{"formula": "Sr2Pd2Zn3", "sg": "No. 12", "xc": "r²SCAN", "calculated energy band gap [eV]": 0.0}
{"formula": "Cs2NiH4", "sg": "No. 139", "case": "(100) slab, 6.1 Å film", "xc": "HSE", "calculated energy band gap [eV]": 2.9}